Calculated properties

formula  symmetry  case  method  remark  result
baddeleyite (O2Zr)  -  defect pair of a scandium-on-zirconium substitution and a tantalum-on-zirconium substitution (ScZr–TaZr), charge -1, spin 1/2, about C1 symmetry, nucleus: O with 3 Zr at 2.15 to 2.27 Å and 1 Ta at 2.16 Å, 2.16 Å from the atom with the most spin  r2SCAN on HSE06 geometries  in a test radical the isotropic part was over 25% off the all-electron value  ¹⁷O isotropic hyperfine coupling constant -2.60 MHz; uniaxial hyperfine constant b of the oxygen-17 nucleus (A∥ = a + 2b) -3.49 MHz
4H-CSi  -  defect pair of a sulfur-on-carbon substitution and an interstitial nitrogen atom (S(C)–N(i)), 4H polytype, charge -1, Cs symmetry, local vibrational mode: the only one  HSE06 at r2SCAN's lattice  -  mode frequency (harmonic) 1042 cm-1
ordered Mg0.5Zn0.5O  Pmc21, orthorhombic  lanthanum-on-magnesium substitution (LaMg), chemically ordered alloy  HSE06 + a hydrogenic model with r2SCAN's band mass  less sure for a partly filled d or f shell; the host's gap may be too narrow; this method missed its lab check  transition level ε(0/+) measured from the VBM 3.78 eV; transition level ε(0/+) measured down from the CBM 0.08 eV
HfSiO4  I41/amd  La on Hf's site next to interstitial H, in its lowest form at each charge  HSE06  not checked against measurements  lowest eigenvalue of the elastic dipole tensor in charge state 0 (positive for lattice expansion) 24.1 eV; intermediate principal elastic dipole component, charge 0 (sign convention: positive = expansive) 26.9 eV; highest principal component of the elastic dipole tensor, P_max (charge state 0, positive for expansion of the host) 31.8 eV
amorphous TiO2 network  -  one triplet O2 molecule  r2SCAN+rVV10  not checked against measurements; a learned potential made the glass; the search can miss sites where the gas takes an electron or reacts  insertion energy at the most favorable site (from the gas phase, negative when bound, median across 5 cells) 0.76 eV; median of the minimum-energy-site solution energies of 5 cells (ZPVE included, free gas as reference, negative means bound) 0.81 eV
H added to a Si vacancy near the interface of amorphous SiO2 on amorphous InGaZnO4  -  1.8 Å into the a-SiO2 from interface 1  HSE06  one site in one model; the passivant doesn't stay bonded at the defect; the defect moves or rebonds away from this site  net magnetic moment (spin only) in charge state -2 1 μB; shortest bond distance from the H atom, to a neighbouring O, charge state -2 0.971 Å; partial charge of the hydrogen atom from intrinsic atomic orbitals, charge state -2 0.41 e; largest atomic Hirshfeld spin population, on O, charge state -2 0.69 μB
melt-quenched amorphous InGaZnO4 (quench rate 270 K/ps)  -  O atom (neighbours Zn at 2.05 Å (which has 4 O), In at 2.13 Å (5 O), In at 2.14 Å (5 O), In at 2.24 Å (5 O)), pristine, quenched model 8, 1 eV broadening, energies calibrated against the measured ZnO peak  LAK with a full core hole on r2SCAN geometries  such values missed their lab check; a learned potential made the glass  photon energy at which the O K-edge absorption cross section first reaches 0.25 Mb 531.87 eV; normalized first moment of the O K-edge XAS spectrum over 528–548 eV 537.98 eV; location of the 1st of 3 maxima in the O K-edge absorption cross-section 533.2 eV; position of the 2nd of 3 oxygen K-edge absorption peaks 538.2 eV; O K-edge XANES peak position (peak 3 of 3) 542.7 eV
amorphous multicomponent oxide with In, Ga and Zn cations in a mole ratio of 1:1:2  -  Ga atom (bonded to 4 O; 3.00 Å from the defect) at interstitial H (charge -1; as H on metal; nearest metals Zn at 1.6 Å, In at 1.9 Å, Ga at 2.5 Å, Ga at 3.0 Å and Ga at 3.4 Å)  LAK on r2SCAN geometries  such values missed their lab check; a learned potential made the glass; usually not the lowest form at this charge; includes a lasting rearrangement of the glass  ⁷¹Ga QCC (C_Q) 13.9 MHz
diamond cubic Si  -  substitutional iridium dopant (IrSi), net magnetization 0 μB (q = +1), 1 μB (q = 0)  HSE06 + one-dimensional multiphonon theory  other routes probably dominate; such values missed their lab check badly, and real capture can be far faster  direct multiphonon-emission cross section for valence-band hole capture at 300 K, q = 0 1.3e-20 cm²; direct multiphonon-emission cross section for valence-band hole capture at 150 K, q = 0 2.9e-23 cm²; direct multiphonon-emission cross section for valence-band hole capture at 450 K, q = 0 4.3e-19 cm²; hole capture coefficient C_p at 300 K by direct multiphonon capture, initial charge state 0 2e-13 cm³/s; activation energy of the hole capture cross section near 300 K for charge state 0 0.23 eV
In on P's site near the interface of Al2O3 on In-terminated InP(001)  -  7.8 Å into the InP from interface 2, the lower cation-terminated (001) face of InP against Al2O3, at a site bonded to 4 In  HISS  one site in one model; the same calculation in HSE06 missed its lab check  thermodynamic charge-state transition energy (+2/+1) from the valence band top of InP 0.41 eV; thermodynamic charge-state transition energy (+1/0) from the valence band top of InP 0.73 eV; thermodynamic charge-state transition energy (0/-1) from the valence band top of InP 1.11 eV; thermodynamic charge-state transition energy (-1/-2) from the valence band top of InP 1.56 eV
the gas-phase ligand exchange BH2CH3 + SiH4 → BH3 + SiH3CH3  -  -  CCSD(T)//ωB97X-D3(BJ)  not checked against measurements  298 K reaction enthalpy 13.0 kJ mol⁻¹
bixbyite In2O3  Ia-3  Mo on In's site next to interstitial O, charge 0, spin 1/2, on the In site with 6 O at a mean 2.19 Å, about C1 symmetry, nucleus: In with 6 O at 2.12 to 2.22 Å, 3.32 Å from the atom with the most spin  PBEsol on HSE06 geometries  the sign means little, as η is near 1  ¹¹⁵In nuclear quadrupole coupling constant -120 MHz
monoclinic HfO2  P21/c  W on Hf's site next to Zr on Hf's site, charge 0, spin 1, about C1 symmetry, nucleus: Hf with 7 O at 2.04 to 2.24 Å, 3.4 Å from the atom with the most spin  r2SCAN on HSE06 geometries  -  atomic spin population (Voronoi partitioning) 0.005 electrons
Y- and H-doped o-HfO2 (Pca2₁), Y on 3.12% of cation sites and H on 1.56% of anion sites  -  fully relaxed Hf31YO63H supercell, one special quasi-random structure  r2SCAN+rVV10  -  ⟨Z*⟩ of Y 3.90 e; ⟨Z*⟩ of Hf 5.19 e; ⟨Z*⟩ of O -2.60 e; ⟨Z*⟩ of H -0.94 e
wurtzite AlN  -  defect pair of a boron-on-aluminum substitution and a silicon-on-aluminum substitution (BAl–SiAl), charge state 0, total spin 1/2, approximate point group C1  HSE06  -  total aluminum spin population 0.27 electrons; total boron spin population 0.47 electrons; total nitrogen spin population 0.25 electrons; total silicon spin population 0.00 electrons
InGaZnO4 (R3m) with Sb on 25% of the Ga sites (3.1×10²¹ cm⁻³)  -  crystal with Ga and Zn in separate layers, periodic array of neutral dopants, at the undoped r2SCAN lattice, site symmetry m, no spin-orbit coupling  LAK on r2SCAN geometries  not checked against measurements; one dopant per cell can't show mixed charge states  number of free carriers per dopant atom in the host bands 0.00
H2O(ad) → OH(ad) + H(ad) on Cp/Rh(111) (Cp precoverage 1.9 × 10¹⁴ cm⁻²)  -  supercell area of 1.57 nm²  r2SCAN+rVV10//rev-vdW-DF2  not checked against measurements; the slab's lower magnetic state isn't used  reaction energy relative to isolated adsorbed species, without coadsorbate interactions -0.27 eV
W(110)/a-Al2O3/W(110) stack with 6.2 extra O atoms per nm²  -  W atom (bonded to 2 O at 2.02 to 2.10 Å and 7 W at 2.67 to 3.20 Å; bonded to the added O; in the electrode's outer plane) at interstitial O (1.3 Å outside the electrode's outer plane) in a stack  r2SCAN  one small model of the interface; the stack has a lower, rebuilt form  ground-state atoms-in-molecules (AIM) charge on W 0.60 e
hydroxylated α-cristobalite SiO2(101) with 4.9 single silanols per nm²  -  reaction O-BiCl2* + Sb(SiMe3)3 → O-BiCl(Sb(SiMe3)2)* + SiMe3Cl (ligand swap with a co-reactant; following O-H* + BiCl3 → O-BiCl2* + HCl; the grafted Bi is bonded to one O of the surface), 1.63 nm² supercell  ωB97M-V//r2SCAN+rVV10  not checked against measurements  barrier height referenced to the adsorbed state 0.92 eV; relative energy of the transition state (zero = separated reactants) -0.23 eV; reverse barrier from the adsorbed products 1.06 eV; maximum uphill energy along the full pathway through desorption, from any state to any later one 0.92 eV
NTa  P-6m2, hexagonal  interstitial gallium atom (Ga(i))  optB86b-vdW on r2SCAN geometries  not checked against measurements; it pushes an atom of N off its site  E_sol(Ga) vs. bulk Ga 10.30 eV
amorphous In-Ga-Zn oxide (In:Ga:Zn = 2:1:1)  -  O atom (bonded to 1 In, 1 Ga and 1 Zn; 2.97 Å from the defect) at an O vacancy with one H 2.6 Å away (charge -1; as H on metal; the missing O was bonded to 2 In and 2 Zn; the metals nearest to the vacant site are Zn at 1.6 Å, In at 1.9 Å, In at 2.1 Å, Zn at 2.5 Å and Zn at 3.5 Å)  HSE06 on r2SCAN geometries  such values missed their lab check; a learned potential made the glass; metals trap two of the electrons, and in HSE06 such forms are almost never as stable as charge +1  C_Q (e²qQ/h) of ¹⁷O 5.63 MHz
4H-SiC (P63mc) with Bi on 1.56% of the C sites (7.6×10²⁰ cm⁻³)  -  periodic array of neutral dopants, site beside 4 Si (hexagonal), at the undoped r2SCAN lattice, site symmetry 3m, no spin-orbit coupling  TASK on r2SCAN geometries  not checked against measurements; another form is close in energy, and other methods may prefer it; the valence band edge is ill-defined  calculated ⟨E⟩ − E_VBM of the Bi p gap level 0.24 eV; calculated Bi p in-gap band minimum above the valence-band edge -0.05 eV; calculated upper bound of the Bi p-derived gap state, referenced to the valence band edge 0.58 eV; Bi p gap-state occupancy 100 %; share on Bi of the Bi p level in the gap 29 %
B1 MgO  -  defect pair of a nitrogen-on-oxygen substitution and a nitrogen-on-oxygen substitution (NO–NO), charge -1, spin 1/2, about D2h symmetry, nucleus: O with 6 Mg at 2.05 to 2.16 Å, 3.02 Å from the atom with the most spin, mean of 4 alike  HSE06  -  ¹⁷O isotropic hyperfine coupling constant 3.60 MHz; uniaxial hyperfine constant b of the oxygen-17 nucleus (A∥ = a + 2b) -0.31 MHz; ¹⁷O quadrupole coupling constant 0.57 MHz; EFG asymmetry (V_xx − V_yy)/V_zz 0.64; atomic spin population (Voronoi partitioning) -0.002 electrons; spin-up minus spin-down p occupation in the atom's PAW sphere -0.001 electrons
a-InZnO (In:Zn = 1:2)  -  O atom (bonded to 2 In and 2 Zn at 1.92 to 2.33 Å), undefected host, quenched structure no. 5  LAK on r2SCAN geometries  such values missed their lab check; a learned potential made the glass  C_Q (e²qQ/h) of ¹⁷O -2.58 MHz
alpha-Al2O3  -  beryllium-on-aluminum substitution (BeAl), charge +1, spin 1, about C1 symmetry, nucleus: Al with 6 O at 1.83 to 1.99 Å, 1.87 Å from the atom with the most spin  DD-PBE0 on HSE06 geometries  the isotropic part lacks core polarization  ²⁷Al isotropic hyperfine coupling constant -13.7 MHz; ²⁷Al dipolar hyperfine coupling b (A_∥ = a_iso + 2b) 0.69 MHz
amorphous multicomponent oxide with In, Ga and Zn cations in a mole ratio of 1:2:1  -  Zn atom (bonded to 4 O; 3.80 Å from the defect) at an O vacancy holding one H (charge -1; as H on metal; the missing O was bonded to 1 In, 1 Ga and 1 Zn; nearest metals Ga at 1.6 Å, Zn at 1.7 Å, In at 2.5 Å, Zn at 3.2 Å and Ga at 3.2 Å)  HSE06 on r2SCAN geometries  such values missed their lab check; a learned potential made the glass; metals trap two of the electrons, and in HSE06 such forms are almost never as stable as charge +1; the sign means little, as η is near 1  nuclear quadrupole coupling constant C_Q of ⁶⁷Zn 31.3 MHz
lanthanum at the Σ3 (111)[1-10] symmetric tilt grain boundary in fcc copper  -  A = 0.66 nm² per solute  RPBE  the same calculation in r2SCAN missed its lab check  E_seg,min (from a bulk Cu substitutional site, negative if bound) 0.13 eV
wurtzite OZn  -  manganese-on-zinc substitution (MnZn), 1×10^20 uncharged defects per cm³, each with 5 unpaired electrons, mean over directions  r2SCAN + T-matrix and Boltzmann transport  this method missed its lab check; leaves out scattering by the defect's spin or reorientation  κ_L (300 K, defect mass perturbation only) 47.7 W/m·K; lattice thermal conductivity at 300 K with defect scattering from force-constant changes only 44.6 W/m·K
bilayer of H-WSeTe (Te-W-Se from the bottom) on H-WSeTe (Se-W-Te from the bottom) in AbA BaB stacking  -  atomic planes listed from the bottom, A/B/C for anions and a/b/c for cations  LDA  not checked against measurements  valence band edge referenced to the upper vacuum level -5.467 eV; conduction band edge E_c relative to the vacuum level on the upper side -4.329 eV
CH3CH2CH2CH* → CH3CH2CH2C* + H* on Pt(111)  -  -  RPBE//rev-vdW-DF2  -  energy barrier for the surface reaction from the adsorbed initial state 0.28 eV
oxygen interstitial defect in a-Ga-Zn-O, Ga/Zn = 1/5  -  at a site where it sits at charge 0 as a peroxide ion, one O bonded to Zn at 2.02, 2.03 and 2.10 Å, the other O to Zn at 1.96 and 2.16 Å, E_F at the CBM, referenced to ½O2  HSE06  a learned potential made the glass; not checked against measurements, and a related check on crystals missed; one site in one model  E^f (q = 0) 0.83 eV
V2N  P-31m  F trapped at a vacancy of N, the lowest of the inequivalent N sites, F next to 6 V  r2SCAN  -  shortest fluorine-vanadium distance 2.11 Å; off-centre distance of fluorine from the closest ideal nitrogen site (vacated) 0.00 Å